Calculated properties

HSE06 predicts that the (11-20) surface of CoAl (P3m1) (6.7 Å film) has a magnetic moment of 0.88 μB per atom.
HSE06 predicts that a substitutional P impurity at the Te site in BiGaTe<sub>2</sub> (R-3m) (substituted fraction x = 1/14) (remark: doubtful) has a substitution energy of 1.06 eV.